DD-PBE0 on HSE06 geometries gives Zr-site Ge neighboring Zr-site Sc in baddeleyite (zirconium(IV) oxide) (charge 0, spin 1/2, about C1 symmetry, nucleus: Zr with 7 O at 2.04 to 2.33 Å, 2.17 Å from the atom with the most spin) (remark: a lower, rearranged state exists; the isotropic part lacks core polarization) a b(⁹¹Zr) (axial hf coupling, A∥ = a + 2b) of -0.74 MHz.